Calculated properties

[r2SCAN] Zr5Pb3 in P6_3/mcm, no. 193, (11-20) surface plane: workfunction = 4.38 eV
[r2SCAN] Sc2TiN3 in P-3m1, no. 164: minimum plasma energy over polarizations = 2.97 eV, ωp,mid/ωp,max (principal values) = 1, fraction of incident solar radiation absorbed by a flat surface = 56 %, T_vis (daylight, 10 nm thick film) = 67 %, LSPR quality factor −ε′/ε″ (λ = 633 nm) = 0.00, reflectivity at 633 nm = 19 %